With WC, we obtain for copper monoxide (P6_3mc) a DOS within ~0.2 eV of EF of 1.166 states/eV per atom and a Fermi-surface average of vF of 2.199 10⁵ m/s.

Calculations on HgZnSTe (R3m) with PBE yield a DOS within ~0.2 eV of EF of 0.057 states/eV per atom.

With PBE, we obtain for cobalt disilicide (I4/mmm) a DOS within ~0.2 eV of EF of 0.368 states/eV per atom, a Fermi-surface average of vF of 5.689 10⁵ m/s and an energy difference ΔE with respect to the Cmce phase of 317.0 meV atom⁻¹.

With r2SCAN, we obtain for Co2GeSi (Pmn2_1) a DOS within ~0.2 eV of EF of 0.275 states/eV per atom, a spin polarisation near the Fermi level of -3.96 % and a max. atomic spin moment ms of 0.619 μB.

Calculations on MnFeSe2 (P-4m2) with rev-vdW-DF2 yield a DOS within ~0.2 eV of EF of 0.875 states/eV per atom, a Fermi-surface average of vF of 2.355 10⁵ m/s, a spin polarisation near the Fermi level of 6.68 % and a max. atomic spin moment ms of 1.648 μB.

Calculations on ZrNbN2 (P-6m2) (under biaxial strain of -0.5% in the (0001) plane) with PBE yield a DOS within ~0.2 eV of EF of 0.362 states/eV per atom and a Fermi-surface average of vF of 4.361 10⁵ m/s.

With PBE, we obtain for NiCoB2 (Pmn2_1) a DOS within ~0.2 eV of EF of 0.458 states/eV per atom.

Calculations on Hf4CrN5 (I4/m) (-1% biaxial strain in the (001) plane) with MS2 (remark: doubtful: the cells may be in different spin or electronic states, so their differences needn't come from the stated change) yield a DOS within ~0.2 eV of EF of 0.349 states/eV per atom, a spin polarisation near the Fermi level of 6.11 % and a max. atomic spin moment ms of 2.292 μB.